Simulation summary

Formula, System, Functional, Remark, Standard deviation over atoms of the initial-state Zn 1s shift [eV], Lowest initial-state Zn 1s binding-energy shift (relative to their mean) [eV], Highest initial-state Zn 1s binding-energy shift (relative to their mean) [eV]
amorphous Ga-Zn oxide (Ga:Zn = 1:1), "36 Zn atoms, defect-free, quenched sample 2", DFT-r2SCAN, not checked against measurements; a learned potential made the glass, 0.32, -0.60, 0.70
amorphous 5:1:6 indium-gallium-zinc oxide, "36 Zn atoms, pristine structure from quench run 1", DFT-r2SCAN, not checked against measurements; a learned potential made the glass, 0.28, -0.52, 0.65
amorphous In-Ga-Zn oxide (In:Ga:Zn = 1:1:4), "48 Zn atoms, defect-free, quenched sample 2", DFT-r2SCAN, not checked against measurements; a learned potential made the glass, 0.25, -0.47, 0.55
amorphous In-Ga-Zn oxide (In:Ga:Zn = 1:1:2), "36 Zn atoms, defect-free, quenched sample 1", DFT-r2SCAN, not checked against measurements; a learned potential made the glass, 0.25, -0.45, 0.80
amorphous InGaZnO4 generated with a cooling rate of 270 K/ps, "24 Zn atoms, pristine structure from quench run 4", DFT-r2SCAN, not checked against measurements; a learned potential made the glass, 0.27, -0.58, 0.42
amorphous 3:1:1 indium-gallium-zinc oxide, "14 Zn atoms, pristine structure from quench run 3", DFT-r2SCAN, not checked against measurements; a learned potential made the glass, 0.24, -0.44, 0.57
amorphous 2:2:1 indium-gallium-zinc oxide, "14 Zn atoms, pristine structure from quench run 5", DFT-r2SCAN, not checked against measurements; a learned potential made the glass, 0.39, -0.81, 0.72
amorphous 1:3:2 indium-gallium-zinc oxide, "24 Zn atoms, pristine structure from quench run 2", DFT-r2SCAN, not checked against measurements; a learned potential made the glass, 0.30, -0.52, 0.54
amorphous In-Ga-Zn oxide (In:Ga:Zn = 1:2:1), "18 Zn atoms, defect-free, quenched sample 4", DFT-r2SCAN, not checked against measurements; a learned potential made the glass, 0.29, -0.56, 0.46
"indium zinc oxide (amorphous, 1 In per 3 Zn)", "54 Zn atoms, pristine structure from quench run 1", DFT-r2SCAN, not checked against measurements; a learned potential made the glass, 0.27, -0.49, 0.56
amorphous Ga-Zn oxide (Ga:Zn = 5:1), "12 Zn atoms, defect-free, quenched sample 1", DFT-r2SCAN, not checked against measurements; a learned potential made the glass, 0.27, -0.48, 0.56
amorphous In-Ga-Zn oxide (In:Ga:Zn = 1:3:6), "42 Zn atoms, defect-free, quenched sample 4", DFT-r2SCAN, not checked against measurements; a learned potential made the glass, 0.31, -0.45, 0.70